Compound, Case, Functional, Remark, ¹⁷O NMR quadrupolar coupling parameter C_Q [MHz]
amorphous In-Ga-Zn oxide (In:Ga:Zn = 1:4:1), "O atom (bonded to 3 Ga and 1 Zn; 3.07 Å from the defect) at an O vacancy holding one H (charge -1; as H on metal; the missing O was bonded to 2 Ga; nearest metals Ga at 1.9 Å, Ga at 2.3 Å, Zn at 2.6 Å, Ga at 2.9 Å and Zn at 3.0 Å)", LAK on r²SCAN geometries, "such values missed their lab check; a learned potential made the glass; metals trap two of the electrons, and in HSE06 such forms are almost never as stable as charge +1", -1.41
amorphous In-Ga-Zn oxide (In:Ga:Zn = 3:2:1), "O atom (bonded to 3 In; 2.47 Å from the defect) at interstitial H (charge -1; as H on metal; nearest metals Ga at 1.6 Å, In at 2.3 Å, Zn at 2.7 Å, In at 2.8 Å and In at 3.3 Å)", LAK on r²SCAN geometries, such values missed their lab check; a learned potential made the glass; usually not the lowest form at this charge, 5.84
non-crystalline In-Ga oxide of metal composition In:Ga = 2:1, "O atom (bonded to 3 In; 3.15 Å from the defect) at an O vacancy holding two H (charge 0; as two H on metals; the missing O was bonded to 4 In; nearest metals In at 2.2 Å, In at 2.2 Å, In at 2.3 Å, In at 2.4 Å and Ga at 3.7 Å)", LAK on r²SCAN geometries, such values missed their lab check; a learned potential made the glass, 5.25
non-crystalline Ga-Zn oxide of metal composition Ga:Zn = 1:1, "O atom (bonded to 2 Ga and 1 Zn at 1.81 to 1.97 Å), defect-free, quenched sample 5", LAK on r²SCAN geometries, such values missed their lab check; a learned potential made the glass, 3.68
non-crystalline In-Ga oxide of metal composition In:Ga = 1:5, "O atom (bonded to 4 Ga; 2.26 Å from the defect) at an O vacancy (charge +2; the missing O was bonded to 3 Ga; nearest metals Ga at 2.0 Å, Ga at 2.0 Å, Ga at 2.3 Å, Ga at 2.8 Å and Ga at 3.0 Å)", LAK on r²SCAN geometries, such values missed their lab check; a learned potential made the glass, -2.13
amorphous Ga-Zn oxide (Ga:Zn = 5:1), "O atom (bonded to 2 Ga and 1 Zn at 1.85 to 1.99 Å), defect-free, quenched sample 3", LAK on r²SCAN geometries, such values missed their lab check; a learned potential made the glass, 4.78
amorphous Ga-Zn oxide (Ga:Zn = 2:1), "O atom (bonded to 2 Ga and 1 Zn; 3.80 Å from the defect) at an O vacancy (charge +2; the missing O was bonded to 2 Ga and 1 Zn; nearest metals Zn at 1.7 Å, Ga at 2.2 Å, Ga at 2.6 Å, Ga at 3.1 Å and Zn at 3.1 Å)", LAK on r²SCAN geometries, such values missed their lab check; a learned potential made the glass; includes a lasting rearrangement of the glass, 4.53